| Formula | Space group | Functional | Result |
|---|---|---|---|
| MgTeSe | P213 | an optimally tuned hybrid (PBE-based, with a spin-orbit correction) | theoretical E_g^dir − E_g (optimally tuned hybrid) 0.14 eV |
| antimonous chloride | Pnma | DFT-HSE06 | theoretical minimum direct band gap 4.60 eV |
| G-phase Mg6Ni16Si7 | - | a learned potential, at 300 K with vibrations, on a structure that the potential relaxed and DFT didn't | V(300 K) from an ML potential including phonons 12.38 A^3/atom |
| ScB2C2 | Pmc21 | PBEsol, Reuss's bound at 300 K | PBEsol Reuss bulk modulus K_R at room temperature 167.6 GPa |